First-principles data

crystal & symmetry & method & result \\
\hline
BaMg4Mn6O15 & Im-3m & r2SCAN+U & ⟨V_Bader⟩(Ba) 25.9 Å3; ⟨V_Bader⟩(Mg) 4.5 Å3; ⟨V_Bader⟩(Mn) 7.2 Å3; ⟨V_Bader⟩(O) 13.1 Å3 \\
orthorhombic TbIr2B2 & Fddd & r2SCAN meta-GGA & ⟨V_Bader⟩(Tb) 16.3 Å3; ⟨V_Bader⟩(Ir) 19.8 Å3; ⟨V_Bader⟩(B) 8.5 Å3 \\
C16H18NO3P & P-1 & r2SCAN+rVV10 & ⟨V_Bader⟩(C) 10.0 Å3; ⟨V_Bader⟩(H) 6.6 Å3; ⟨V_Bader⟩(P) 3.1 Å3; ⟨V_Bader⟩(O) 15.6 Å3; ⟨V_Bader⟩(N) 15.8 Å3 \\
V3W3Ge2 & R32 & r2SCAN meta-GGA & ⟨V_Bader⟩(V) 10.2 Å3; ⟨V_Bader⟩(W) 17.1 Å3; ⟨V_Bader⟩(Ge) 15.9 Å3 \\
monoclinic Rb2AgPuBr6 & P21/c & r2SCAN+U & ⟨V_Bader⟩(Rb) 29.7 Å3; ⟨V_Bader⟩(Ag) 20.5 Å3; ⟨V_Bader⟩(Pu) 21.4 Å3; ⟨V_Bader⟩(Br) 40.8 Å3 \\
cubic Fr2SeCl6 & Fm-3m & r2SCAN+rVV10 & ⟨V_Bader⟩(Fr) 39.3 Å3; ⟨V_Bader⟩(Se) 13.5 Å3; ⟨V_Bader⟩(Cl) 30.7 Å3 \\
tetragonal Sr2MgGa3Ge4 & P-4m2 & r2SCAN meta-GGA & ⟨V_Bader⟩(Sr) 20.1 Å3; ⟨V_Bader⟩(Mg) 7.4 Å3; ⟨V_Bader⟩(Ga) 19.9 Å3; ⟨V_Bader⟩(Ge) 28.7 Å3 \\
triclinic La4MgMo2O12 & P-1 & r2SCAN+U & ⟨V_Bader⟩(La) 18.0 Å3; ⟨V_Bader⟩(Mg) 4.7 Å3; ⟨V_Bader⟩(Mo) 9.1 Å3; ⟨V_Bader⟩(O) 13.7 Å3 \\
hexagonal HoRhSn & P-62m & r2SCAN meta-GGA & ⟨V_Bader⟩(Ho) 15.9 Å3; ⟨V_Bader⟩(Rh) 23.0 Å3; ⟨V_Bader⟩(Sn) 22.8 Å3 \\
monoclinic Y4Ni3C5 & C2/m & r2SCAN meta-GGA & ⟨V_Bader⟩(Y) 15.2 Å3; ⟨V_Bader⟩(Ni) 16.6 Å3; ⟨V_Bader⟩(C) 12.9 Å3 \\
Ti2Pt9Au & P4/mmm & r2SCAN meta-GGA & ⟨V_Bader⟩(Ti) 8.7 Å3; ⟨V_Bader⟩(Pt) 16.7 Å3; ⟨V_Bader⟩(Au) 16.1 Å3 \\
orthorhombic CaMg3Ga2 & Immm & r2SCAN meta-GGA & ⟨V_Bader⟩(Ca) 15.1 Å3; ⟨V_Bader⟩(Mg) 9.5 Å3; ⟨V_Bader⟩(Ga) 45.6 Å3 \\
C7H5Cl2N3 & P-1 & r2SCAN+rVV10 & ⟨V_Bader⟩(C) 9.4 Å3; ⟨V_Bader⟩(H) 5.1 Å3; ⟨V_Bader⟩(N) 14.1 Å3; ⟨V_Bader⟩(Cl) 29.8 Å3 \\
orthorhombic Sc6Co2Al & Immm & r2SCAN meta-GGA & ⟨V_Bader⟩(Sc) 14.4 Å3; ⟨V_Bader⟩(Co) 27.0 Å3; ⟨V_Bader⟩(Al) 35.7 Å3 \\
Sr4Sb3 & I-43d & r2SCAN+rVV10 & ⟨V_Bader⟩(Sr) 21.4 Å3; ⟨V_Bader⟩(Sb) 53.4 Å3 \\
Cs3Nd2ErS6 & C2/m & r2SCAN+rVV10 & ⟨V_Bader⟩(Cs) 35.8 Å3; ⟨V_Bader⟩(Nd) 19.3 Å3; ⟨V_Bader⟩(Er) 15.2 Å3; ⟨V_Bader⟩(S) 32.9 Å3 \\
orthorhombic Cs2PtSe2 & Immm & r2SCAN+rVV10 & ⟨V_Bader⟩(Cs) 35.4 Å3; ⟨V_Bader⟩(Pt) 25.3 Å3; ⟨V_Bader⟩(Se) 30.7 Å3 \\
hexagonal BaSr4Al5Sn & P-6m2 & r2SCAN meta-GGA & ⟨V_Bader⟩(Ba) 30.2 Å3; ⟨V_Bader⟩(Sr) 22.7 Å3; ⟨V_Bader⟩(Al) 29.3 Å3; ⟨V_Bader⟩(Sn) 60.5 Å3 \\
tetragonal Ac4SiS3 & I4/mmm & r2SCAN+rVV10 & ⟨V_Bader⟩(Ac) 26.9 Å3; ⟨V_Bader⟩(Si) 37.7 Å3; ⟨V_Bader⟩(S) 30.8 Å3 \\
monoclinic sodium octafluorotantalate (Na3TaF8) & C2/c & r2SCAN meta-GGA & ⟨V_Bader⟩(Na) 8.2 Å3; ⟨V_Bader⟩(Ta) 8.2 Å3; ⟨V_Bader⟩(F) 14.2 Å3 \\
C13H14FNO2S2Si & P-1 & r2SCAN+rVV10 & ⟨V_Bader⟩(N) 16.2 Å3; ⟨V_Bader⟩(H) 6.8 Å3; ⟨V_Bader⟩(Si) 4.5 Å3; ⟨V_Bader⟩(C) 12.2 Å3; ⟨V_Bader⟩(O) 18.3 Å3; ⟨V_Bader⟩(S) 15.6 Å3 \\
Ti2VB2 & Immm & r2SCAN meta-GGA & ⟨V_Bader⟩(Ti) 9.9 Å3; ⟨V_Bader⟩(V) 12.2 Å3; ⟨V_Bader⟩(B) 12.1 Å3 \\
Na5AmNbP4 & Cc & r2SCAN meta-GGA & ⟨V_Bader⟩(Na) 10.6 Å3; ⟨V_Bader⟩(Am) 24.6 Å3; ⟨V_Bader⟩(Nb) 15.8 Å3; ⟨V_Bader⟩(P) 43.0 Å3 \\
monoclinic Ba6Bi2AsP & P21/c & r2SCAN+rVV10 & ⟨V_Bader⟩(Ba) 34.2 Å3; ⟨V_Bader⟩(Bi) 70.9 Å3; ⟨V_Bader⟩(As) 47.8 Å3; ⟨V_Bader⟩(P) 44.2 Å3 \\
rhombohedral ScTiV2O6 & R3 & r2SCAN+U & ⟨V_Bader⟩(Sc) 8.4 Å3; ⟨V_Bader⟩(Ti) 7.1 Å3; ⟨V_Bader⟩(V) 8.6 Å3; ⟨V_Bader⟩(O) 12.3 Å3 \\
triclinic C8H17NSSi & P-1 & r2SCAN+rVV10 & ⟨V_Bader⟩(N) 10.9 Å3; ⟨V_Bader⟩(H) 7.0 Å3; ⟨V_Bader⟩(Si) 4.5 Å3; ⟨V_Bader⟩(C) 12.0 Å3; ⟨V_Bader⟩(S) 30.8 Å3 \\
rhombohedral Ca4Pu3ZrN8 & R-3m & r2SCAN meta-GGA & ⟨V_Bader⟩(Ca) 12.2 Å3; ⟨V_Bader⟩(Pu) 16.6 Å3; ⟨V_Bader⟩(Zr) 11.6 Å3; ⟨V_Bader⟩(N) 15.5 Å3 \\
double perovskite Ba2LuReO6 & - & r2SCAN meta-GGA & ⟨V_Bader⟩(Ba) 22.1 Å3; ⟨V_Bader⟩(Lu) 11.3 Å3; ⟨V_Bader⟩(Re) 10.0 Å3; ⟨V_Bader⟩(O) 13.0 Å3 \\
monoclinic Ni3Sb2Te2 & C2/m & r2SCAN meta-GGA & ⟨V_Bader⟩(Ni) 12.9 Å3; ⟨V_Bader⟩(Sb) 23.3 Å3; ⟨V_Bader⟩(Te) 26.2 Å3 \\
orthorhombic Ni6GaAl5 & Cmmm & r2SCAN meta-GGA & ⟨V_Bader⟩(Ni) 16.7 Å3; ⟨V_Bader⟩(Ga) 12.3 Å3; ⟨V_Bader⟩(Al) 5.8 Å3 \\
SrInGe & C2/m & r2SCAN meta-GGA & ⟨V_Bader⟩(Sr) 20.7 Å3; ⟨V_Bader⟩(In) 28.7 Å3; ⟨V_Bader⟩(Ge) 32.1 Å3 \\
TmOs2Si2 & I4/mmm & r2SCAN meta-GGA & ⟨V_Bader⟩(Tm) 14.6 Å3; ⟨V_Bader⟩(Os) 21.7 Å3; ⟨V_Bader⟩(Si) 11.9 Å3 \\